Calculated properties

According to r²SCAN, an O atom (bonded to 1 In, 1 Ga and 2 Zn; 2.65 Å from the defect) at an O vacancy holding one H (charge -1; as H on metal; the missing O was bonded to 2 In, 1 Ga and 1 Zn; nearest metals In at 1.6 Å, In at 2.0 Å, Zn at 2.2 Å, Ga at 3.3 Å and Ga at 3.4 Å) in InGaZnO$_{4}$ in the amorphous state (remark: such values missed their lab check; a learned potential made the glass; metals trap two of the electrons, and in HSE06 such forms are almost never as stable as charge +1; the sign means little, as η is near 1) has a ¹⁷O QCC (C_Q) of 3.70 MHz and a quadrupolar asymmetry parameter η$_{Q}$ of 0.93.